compound	symmetry	system	method	remark	result
Sr2ZrHfO6	P4mm	-	PBEsol	-	lowest optical phonon at the zone centre (negative if imaginary) 49.13 cm⁻¹
orthorhombic GaInSeTe	Fmmm, No. 69	-	PET-MAD-S 1.6 (machine-learned potential)	-	energy relative to the Ima2 order -0.744 meV/atom
WReO6	P4/mmm	-	PBE	-	volume 14 Å³/atom
Li2ClF	P4/mmm	+1.5% uniaxial strain along [100]	PET-OMAD-S (machine-learned potential)	without LO-TO splitting	highest zone-center phonon 516 cm-1
SnCdS2	P4mm	at 1.5 GPa	rev-vdW-DF2	-	lattice constant a 4.982 Å; lattice constant c 3.683 Å; density 5.363 g/cm³; mean distance to the nearest neighbour 2.643 Å; shortest distance from Cd to its first shell of neighbours 2.591 Å; longest distance from Cd to its first shell of neighbours 2.591 Å
monoclinic S3Se5Sn4	Cm, No. 8	(100) in-plane biaxial strain of -1%	HSEsol	-	calculated band gap 1.2 eV
B20 cobalt monosilicide	-	+1% biaxial (001) strain at constant perpendicular cell length	GFN1-xTB (tight binding)	-	energy relative to the unstrained cell 3.138 meV/atom; mean in-plane stress, positive in tension 4.207 GPa
rhombohedral MgBi2TiO6 (magnesium bismuth titanium oxide)	R-3, No. 148	(0001) in-plane biaxial strain of +3%	PBEsol	-	strain normal to the (0001) plane -1.265 %